First-principles data

| compound | symmetry | method | result |
|---|---|---|---|
| CsLaHgS3 | Cmcm | r2SCAN+rVV10 shifted to the HSE06 gap | a-axis refractive index at 589 nm 2.40; refractive index for 589 nm light polarised parallel to the b-axis 2.28; c-axis refractive index at 589 nm 2.47 |
| Eu4AsSe3 | I4/mmm | r2SCAN+rVV10 | reflectance at 450 nm 24 %; reflectance at 550 nm 22 %; reflectance at 633 nm 20 %; reflectance at 650 nm 20 % |
| TaNbAs2 | Imm2 | DFT-r2SCAN | elastic constant C11 302 GPa; elastic constant C12 147 GPa; elastic constant C13 120 GPa; elastic constant C22 306 GPa; elastic constant C23 118 GPa; elastic constant C33 251 GPa |
| Mg4PdPt | C2/m | DFT-r2SCAN | N(E_F) including spin-orbit coupling 0.33 per eV per atom |
| CsBiCdBr6 | P312 | r2SCAN+rVV10 shifted to the HSE06 gap | ordinary index n_o at 589 nm (E ⊥ c) 2.00; c-axis refractive index at 589 nm 1.97 |
| Cs2Pd3US6 | Fmmm | r2SCAN+rVV10 | U-projected spin moment magnitude from a calculation with spin-orbit coupling 1.66 μ_B; total spin moment M_spin with spin–orbit coupling (SOC) 1.89 μB per formula unit |
| Ca3CuNi2(PO4)4 | C2/c | r2SCAN+U | effective electron mass in the b direction 43 mₑ |
| Ba5Pd2Au | I4/mcm | DFT-r2SCAN | incompressibility 24 GPa |